{"compound": "glassy In2O3", "system": "O atom (bonded to 4 In; 3.88 Å from the defect) at interstitial H (charge +1; as a hydroxyl; nearest metals In at 2.5 Å, In at 2.6 Å, In at 2.7 Å, In at 2.7 Å and In at 2.7 Å)", "method": "HSE06 on r2SCAN geometries", "remark": "such values missed their lab check; a learned potential made the glass", "¹⁷O NMR quadrupolar coupling parameter C_Q [MHz]": 1.90}
{"compound": "amorphous In-Zn oxide (In:Zn = 1:2)", "system": "O atom (bonded to 1 In and 2 Zn; to 2 In and 2 Zn without the defect; 2.53 Å from the defect) at interstitial H (charge -1; as H on metal; nearest metals Zn at 1.7 Å, Zn at 1.8 Å, In at 2.1 Å, Zn at 3.1 Å and Zn at 3.7 Å)", "method": "HSE06 on r2SCAN geometries", "remark": "such values missed their lab check; a learned potential made the glass; usually not the lowest form at this charge", "¹⁷O NMR quadrupolar coupling parameter C_Q [MHz]": 4.43}
{"compound": "amorphous oxide with a metal composition of In:Ga:Zn = 4:2:3", "system": "O atom (bonded to 2 In and 1 Ga; 3.39 Å from the defect) at interstitial H (charge -1; as H on metal; nearest metals In at 1.8 Å, In at 2.2 Å, Zn at 2.4 Å, In at 2.5 Å and In at 3.1 Å)", "method": "r2SCAN meta-GGA", "remark": "such values missed their lab check; a learned potential made the glass; usually not the lowest form at this charge", "¹⁷O NMR quadrupolar coupling parameter C_Q [MHz]": 4.43, "quadrupolar asymmetry": 0.69}
{"compound": "amorphous InGaZnO4 of low density (5.24 g/cm³)", "system": "O atom (bonded to 3 In and 1 Zn; 3.48 Å from the defect) at interstitial H (charge +1; as a hydroxyl; nearest metals Ga at 2.3 Å, Zn at 2.6 Å, In at 2.6 Å, Zn at 3.1 Å and Zn at 3.4 Å)", "method": "HSE06 on r2SCAN geometries", "remark": "such values missed their lab check; a learned potential made the glass", "¹⁷O NMR quadrupolar coupling parameter C_Q [MHz]": -1.89}
{"compound": "amorphous In-Ga-Zn oxide (In:Ga:Zn = 5:1:6)", "system": "O atom (bonded to 2 In and 2 Zn; 2.40 Å from the defect) at an O vacancy holding two H (charge 0; as two H on metals; the missing O was bonded to 1 In, 1 Ga and 1 Zn; nearest metals Zn at 1.9 Å, Ga at 1.9 Å, In at 2.3 Å, Zn at 3.4 Å and Zn at 3.5 Å)", "method": "LAK on r2SCAN geometries", "remark": "such values missed their lab check; a learned potential made the glass", "¹⁷O NMR quadrupolar coupling parameter C_Q [MHz]": 3.68}
{"compound": "amorphous In-Zn oxide (In:Zn = 1:3)", "system": "O atom (bonded to 4 Zn at 1.91 to 2.14 Å), defect-free, quenched sample 4", "method": "r2SCAN meta-GGA", "remark": "such values missed their lab check; a learned potential made the glass", "¹⁷O NMR quadrupolar coupling parameter C_Q [MHz]": 4.00, "quadrupolar asymmetry": 0.09}
{"compound": "amorphous In-Ga mixed oxide with a molar In-to-Ga ratio of 3:1", "system": "O atom (bonded to 3 In; 3.14 Å from the defect) at an O vacancy (charge 0; the missing O was bonded to 2 In and 2 Ga; nearest metals Ga at 1.8 Å, In at 1.9 Å, Ga at 2.2 Å, In at 2.7 Å and Ga at 3.3 Å)", "method": "HSE06 on r2SCAN geometries", "remark": "such values missed their lab check; a learned potential made the glass; it may ionize in a larger cell", "¹⁷O NMR quadrupolar coupling parameter C_Q [MHz]": -3.72}
{"compound": "amorphous oxide with a metal composition of In:Ga:Zn = 1:2:1", "system": "O atom (bonded to 1 In, 1 Ga and 1 Zn; to 2 In, 1 Ga and 1 Zn without the defect; 3.02 Å from the defect) at an O vacancy (charge +2; the missing O was bonded to 3 Ga; nearest metals Ga at 2.5 Å, Ga at 2.7 Å, Ga at 3.3 Å, Zn at 3.3 Å and Zn at 3.4 Å)", "method": "r2SCAN meta-GGA", "remark": "such values missed their lab check; a learned potential made the glass; includes a lasting rearrangement of the glass; the sign means little, as η is near 1", "¹⁷O NMR quadrupolar coupling parameter C_Q [MHz]": 4.13, "quadrupolar asymmetry": 0.90}